| Formula | Space group | System | Functional | Remark | Result |
|---|---|---|---|---|---|
| 2H-silver nickel oxide | No. 194 | neutral O vacancy, relative to the pure elements, supercell of 32 atoms | DFT (PBEsol) | doubtful: the cell isn't fully relaxed | E<sub>form</sub> 1.99 eV |
| BaPdGa | - | thin (110)-oriented layer, slab thickness of about 10 Å, indexed in the ordered cell, Ba atoms nearest the surface replaced with La | BEEF-vdW | - | electronic density of states near the Fermi level (within about 0.2 eV) 0.703 states/eV per atom |
| Mo2C | P-31m | Ti substituting for Mo, 1 in 18 | DFT (r2SCAN) | - | substitution energy E<sub>sub</sub> -1.60 eV |
| monoclinic In<sub>4</sub>Al<sub>3</sub>Sb<sub>7</sub> | No. 8 | Bi atom occupying a Sb lattice site (site 5 of 7), 1 of 21 replaced | hybrid DFT (HSE06) | - | calculated largest gap near E<sub>F</sub> 0.961 eV; calculated occupied-unoccupied gap 0.961 eV |
| Ti4CrGa3 | I4/mmm | (100) surface, 6.4 Å film | DFT (PBEsol) | - | electronic density of states near the Fermi level (within about 0.2 eV) 1.198 states/eV per atom |
| Sr2CaAg2Al7 | C2/m | neutral Sr interstitial, 36-atom cell, from the pure elements | hybrid DFT (HSE06) | doubtful: it includes the strain energy of another functional's geometry | E<sub>form</sub> 3.02 eV |
| Ni<sub>5</sub>SiSe<sub>2</sub> | - | neutral Ni antisite on the Se site in a sheet, relative to the pure elements, supercell of 32 atoms | DFT-LDA | doubtful: it includes the strain energy of another functional's geometry | E<sub>form</sub> 3.40 eV |
| TiNbMoZn | P4mm | - | DFT (PBEsol) | - | elastic stiffness coefficient c<sub>13</sub> 117.4 GPa; elastic stiffness coefficient c<sub>33</sub> 229.1 GPa; elastic stiffness coefficient c<sub>44</sub> 45.55 GPa; VRH Poisson's ratio 0.350; isotropic aggregate V<sub>P</sub> 5.473 km/s; S-wave velocity of the polycrystalline material 2.631 km/s |